6-layer stack of BN in Ab Ca Bc Ca Ab Bc stacking, site letters run upward through the stack, cations lowercase and anions uppercase | r2SCAN+rVV10 (remark: not checked against measurements) | average electrostatic potential at the atoms of layer 5 relative to those of layer 4 (layers numbered from the bottom): 122.3 mV | sheet density of electrons donated by layer 4 to layer 5 above: -3.21 ×10¹² cm⁻² | average electrostatic potential at the atoms of layer 6 relative to those of layer 5 (layers numbered from the bottom): 93.8 mV | sheet density of electrons donated by layer 5 to layer 6 above: -2.95 ×10¹² cm⁻²